Computed values

| crystal | system | method | remark | result |
|---|---|---|---|---|
| cleavage of adsorbed SiH₂Cl₂ to adsorbed SiH₂Cl plus adsorbed Cl on Ni/Si-terminated NiSi(111) precovered to 1.9 dmap per nm² | 1.54 nm² cell, dmap: 1-dimethylamino-2-propoxide | r2SCAN+rVV10//rev-vdW-DF2 | the same calculation in rev-vdW-DF2 missed its lab check on clean surfaces' barriers; the layer has a lower arrangement that the search missed; the barrier may be too high, as the path starts above the reactants' lowest state; only an estimate, as no saddle converged | reverse activation barrier from the separately adsorbed products 1.97 eV; energy of the transition state relative to the gas-phase reactant 0.09 eV |
| reaction H2O* + O* → 2 OH* on Ni-terminated δ-Ni2Si(100) (axes b < a < c) precovered with 15.3 Si per nm² | supercell area of 1.05 nm² | rev-vdW-DF2 | this method missed its lab check on clean surfaces' barriers; the top lies below the separated reactants or products | reverse activation barrier from the separately adsorbed products 0.08 eV; energy of the transition state less that on the clean surface, both relative to the gas -1.52 eV |
| reaction Si2H6* → SiH3SiH2* + H* on Si-terminated CoSi2(111) precovered with 2.7 Me-amd per nm² | 1.49 nm² cell, Me-amd: N,N'-dimethylacetamidinate | r2SCAN+rVV10//rev-vdW-DF2 | the same calculation in rev-vdW-DF2 missed its lab check on clean surfaces' barriers; the layer rearranges into a lower form than its reference; the layer rearranges into a higher form than its reference, and a lower one may exist; the layer has a lower arrangement that the search missed | reverse activation barrier from the separately adsorbed products 1.39 eV |
| elementary step SiH₂I₂* → SiHI₂* + H* on the Si termination of tetragonal WSi₂(112) at 5.6 nm⁻² I precoverage | supercell area of 1.24 nm² | rev-vdW-DF2 | this method missed its lab check on clean surfaces' barriers; the surface itself rearranges; the layer rearranges into a higher form than its reference, and a lower one may exist; the layer has a lower arrangement that the search missed; the barrier may be too high, as the path starts above the reactants' lowest state; may include a further rebuilding of the surface; a lower path, on which other bonds change too, may exist | reverse activation barrier from the separately adsorbed products 2.02 eV |
| CH₃OH* + Cl* → CH₃O* + HCl* over Mo(110) at an Cl precoverage of 8.9 per nm² | supercell area of 1.12 nm² | optB88-vdW//rev-vdW-DF2 | the same calculation in rev-vdW-DF2 missed its lab check on clean surfaces' barriers; the layer rearranges into a higher form than its reference, and a lower one may exist; the saddle has no imaginary mode on a rigid slab | reverse activation barrier from the separately adsorbed products 0.84 eV |
| reaction Si3H8* + Cl* → SiH3SiH2SiH2* + HCl* on Ru/Si-terminated CsCl-type RuSi(110) precovered with 7.2 Cl per nm² | supercell area of 0.97 nm² | optB88-vdW//rev-vdW-DF2 | the same calculation in rev-vdW-DF2 missed its lab check on clean surfaces' barriers; an adsorbed state may be short-lived; the surface itself rearranges; the layer rearranges into a higher form than its reference, and a lower one may exist; the barrier may be too high, as the path starts above the reactants' lowest state; the barrier may be too low, as DFT didn't follow the whole path | reverse activation barrier from the separately adsorbed products 1.36 eV |
| O₂ dissociation (O₂* → 2 O*) on Ru(0001) with 5.9 preadsorbed CH₃ per nm² | supercell area of 1.02 nm² | rev-vdW-DF2 | this method missed its lab check on clean surfaces' barriers | reverse activation barrier from the separately adsorbed products 3.33 eV |
| the reaction SiH3Cl* → SiH2Cl* + H* on Co/Si-terminated CoSi(100) precovered with 3.4 CO per nm² | 1.17 nm² cell | optB88-vdW//rev-vdW-DF2 | the same calculation in rev-vdW-DF2 missed its lab check on clean surfaces' barriers | reverse activation barrier from the separately adsorbed products 0.34 eV; energy of the transition state relative to the gas-phase reactant -1.26 eV |
| H₂O* + F* → HF* + OH* over Ir(211) at an F precoverage of 12.8 per nm² | supercell area of 1.09 nm² | r2SCAN+rVV10//rev-vdW-DF2 | the same calculation in rev-vdW-DF2 missed its lab check on clean surfaces' barriers; the layer rearranges into a higher form than its reference, and a lower one may exist; an adsorbed state may be short-lived | reverse activation barrier from the separately adsorbed products 0.52 eV |
| cleavage of SiH₃Cl* into SiH₃* + Cl* on a Mo₃Si(110) slab terminated by Si and pre-covered by 3.7 PF₃ per nm² | supercell area of 1.35 nm² | RPBE//rev-vdW-DF2 | the layer rearranges into a higher form than its reference, and a lower one may exist | reverse activation barrier from the separately adsorbed products 0.50 eV; energy of the transition state relative to the gas-phase reactant 0.74 eV; energy of the transition state less that on the clean surface, both relative to the gas 1.35 eV |
| Rh(cyclo[CCH₂CH₂CHCHCH₂CH₂CH])* → Rh* + cyclo[CCH₂CH₂CHCHCH₂CH₂CH]* on the Rh(211) surface bearing 15.0 O per nm² | supercell area of 1.07 nm² | optB88-vdW//rev-vdW-DF2 | the same calculation in rev-vdW-DF2 missed its lab check on clean surfaces' barriers; the surface itself rearranges; the layer rearranges into a higher form than its reference, and a lower one may exist; the search may have missed a lower arrangement of the layer; a lower path may have been missed; only an estimate, as no saddle converged | reverse activation barrier from the separately adsorbed products 0.91 eV |